Computed values

SevenNet-0 (machine-learned potential) run on BaReF6 (R-3m), (11-20) surface, 11.2 Å film finished: surface energy per unit area = 0.13 J/m^2
r2SCAN run on tetragonal SrTiO3 (I4/mcm), K substituting for Sr, 1 in 8 finished: unit cell dimension a = 5.528 Å, c = 7.818 Å, ⟨dNN⟩ (dopant site, 12-fold coordination) = 2.816 Å, relative change in volume per atom = 0.234 %
r2SCAN+rVV10 run on austenite (Fe), substitutional Pt, substitution level 1/27 finished: N(E) within ~0.4 eV of EF = 0.862 states/eV per atom, spin polarization ratio near the Fermi energy = -66.61 %, total spin moment per cell = 74.33 Bohr magnetons, maximum atom-resolved spin moment = 2.951 Bohr magnetons
HSE06+D3(BJ) run on W2Mo3S2Se8 (Cm), sheet, 2 layers finished: electron effective mass m* = 0.43 m0
r2SCAN run on Ca2Pt3RhSi4 (C222), As-for-Si substitution (site 3 of 3), substitution level 1/12 finished: substitution energy E_sub = 0.44 eV
PBEsol run on As2Pt2Sr (P21/c) finished: cell volume per atom = 19.6 Å3/atom
LDA run on Cu2NiPd (R-3m) finished: N(E) within ~0.2 eV of EF = 0.723 states/eV per atom, Fermi velocity averaged over the Fermi surface = 4.127 10⁵ m/s, maximum atom-resolved spin moment = 0.000 Bohr magnetons
PBEsol+SOC run on CoPd3 (I4/mmm), (100) surface, 3.8 Å film finished: N(E) within ~0.2 eV of EF = 1.432 states/eV per atom, maximum atom-resolved spin moment = 2.170 Bohr magnetons, highest atom-resolved orbital moment mL in absolute value = 0.092 Bohr magnetons